Crystal	Symmetry	Case	Functional	Remark	Result
Mg2Pt3Ga2	R-3m	-	r²SCAN+D3(BJ)	-	N(E) within ~0.4 eV of E_F 0.221 states/eV per atom
Au2 Ga1 Sb1	I-42d, No. 122	-	DFT (PBEsol)	-	atomic volume 21.3 Å³/atom
MoAl	Fd-3m	(110) surface, 4.4 Å film	HSEsol	-	calculated band gap 0.00 eV
Hf4 Se10 Zr1	C2/m, No. 12	isolated sheet, 2L	r²SCAN+D3(BJ)	-	cleaving energy 0.35 J m⁻²
Al1 As3 In3 P1	Pmm2, No. 25	mercury-on-aluminum substitution (Hg_Al), 1 in every 4 substituted	DFT (PBEsol)	-	substitutional energy 1.62 eV
MnCoNi2	I4/mmm	(100) surface, 6.9 Å film	hybrid DFT (HSE06)	-	calculated band gap 0.00 eV
YRuIrSi2	I-4m2	-	DFT (PBEsol)	-	E_f -1.07 eV atom⁻¹
SrAl4O7	C2/c	Se substituting for Al (site 1 of 2), 1 in 8	SevenNet-0+D3(BJ) (machine-learned potential)	-	substitutional energy 7.89 eV
Fe1 Rh2 Se4	P-1, No. 2	-	DFT-LDA	-	maximum local spin moment 2.920 Bohr magnetons
Al4 B1 Ga1 N6	P3, No. 143	neutral missing boron atom (V_B), supercell of 72 atoms	DFT (r2SCAN)	-	total spin moment per cell 3 Bohr magnetons; maximum local spin moment 0.547 Bohr magnetons
Al1 Fe1 Ni4(100) surface	C2/m, No. 12	film thickness 7.6 Å	DFT-LDA	-	work function 4.62 eV
ZrAuZn2	Cmcm	-	DFT-LDA	-	N(E) within ~0.4 eV of E_F 0.476 states/eV per atom
Hf2NbS3Te3	P3m1	-	optB86b-vdW	-	N(E) within ~0.4 eV of E_F 0.437 states/eV per atom
Fe1 Pd1 Rh1 Zn1(110) surface	F-43m, No. 216	film thickness 8.4 Å	DFT (r2SCAN)	-	work function 4.64 eV
Sb2SSeTe	Cm	-	HSE06+D3	-	calculated band gap 0.49 eV
S1 Sc2 Se5 Zr2	Pm, No. 6	-	DFT (PBEsol)	-	N(E) within ~0.4 eV of E_F 0.304 states/eV per atom; isotropic shear modulus μ (Hill approximation) 36.12 GPa; isotropic Young's modulus in the Voigt–Reuss–Hill (VRH) scheme 86.10 GPa; highest Γ-point phonon frequency of the simulation cell 319.9 cm⁻¹; formation energy referenced to the P-6c2 phases of ScZrSe3 and ScZrS3 2.221 meV/atom; Poisson's ratio (Voigt–Reuss–Hill average) 0.192
MnSnSe4	C2/m	sheet, 2 layers	r²SCAN+rVV10	-	total magnetic moment per atom 0.50 Bohr magnetons per atom
Br1 H3 O1	-	neutral missing hydrogen atom (V_H) in a sheet, supercell of 35 atoms	DFT (r2SCAN)	-	total spin moment per cell 1 Bohr magnetons; maximum local spin moment 0.410 Bohr magnetons
Ni3 Sr2(110) surface	Cmce, No. 64	film thickness 6.7 Å	mBEEF	-	N(E) within ~0.4 eV of E_F 0.973 states/eV per atom
LaNbO4	I41/a	Ga substituting for Nb, 1 in 8	N12	-	total spin moment per cell 2.004 Bohr magnetons; maximum local spin moment 0.330 Bohr magnetons
Pt2Pd5Al	Pbam	neutral N interstitial, 32-atom cell	HISS	-	N(E) within ~0.4 eV of E_F 0.523 states/eV per atom
ScSbSe2Te	-	sheet	HSE12s	doubtful	ionization energy 5.18 eV
3R-MoS2	R3m	Ge substituting for Mo, 1 in 16	sX-LDA	-	calculated HOMO-LUMO gap 0.479 eV; maximum local spin moment 0.384 Bohr magnetons
Al5 In1 P5 Sb1	Cm, No. 8	neutral missing phosphorus atom (V_P) (site 3 of 5), 36 atoms per supercell, pure elements as reference	DFT (PBEsol)	-	formation enthalpy 3.77 eV